[GGA-PBEsol] Zn2Ir4ZrHf (P4/mmm), V_Ir^0 defect, relative to the pure elements, supercell of 32 atoms: formation energy = 1.50 eV